Ru2PtPdNi4 (Pmm2), +2% biaxial strain in the (010) plane | DFT-r2SCAN | unit-cell edge length a: 3.756 angstrom | b lattice parameter: 3.654 angstrom | cell length c: 7.401 angstrom | calculated density: 12.07 g/cm³ | mean nearest-neighbour distance: 2.550 angstrom | shortest bond length from Ni to its first coordination sphere: 2.495 angstrom
LaAuO2 (Pnnm) | DFT-HSE06 | calculated minimum direct energy gap: 3.381 eV